beta-gallium oxide, complex of In on the Ga site and Li on the Ga site, charge -1, spin 1/2, on the Ga site with 4 O at a mean 1.84 Å and the Ga site with 6 O at a mean 2.00 Å, about C1 symmetry, nucleus: Ga with 4 O at 1.78 to 1.88 Å, 3.23 Å from the atom with the most spin
functional: HSE06
remark: the isotropic part lacks core polarization
isotropic ⁶⁹Ga hyperfine coupling a: -7.71 MHz
axial ⁶⁹Ga hyperfine coupling b (A∥ = a + 2b): 0.45 MHz

wurtzite gallium nitride [P6_3mc], complex of F on the N site and F on the N site, charge +1, spin 1/2, about C1 symmetry, nucleus: Ga with 1 F at 1.88 Å, 2 N at 1.92 to 1.93 Å and 1 Ga at 2.51 Å, 3.19 Å from the atom with the most spin
functional: HSE06
remark: this charge is never the stable one; the isotropic part lacks core polarization
isotropic ⁶⁹Ga hyperfine coupling a: 1088 MHz
axial ⁶⁹Ga hyperfine coupling b (A∥ = a + 2b): 46.7 MHz